DFT results

Formula & Space group & Case & Functional & Electron affinity [eV] \\
\hline
AlScN$_2$ (110) & P4/mmm, no. 123 & film thickness 6.5 Å & PBE & 2.4 \\
MoSSe & - & chlorine-on-selenium substitution (Cl$_{Se}$) in a sheet, Cl doping level: 12.5% & HSE06 & 4.1 \\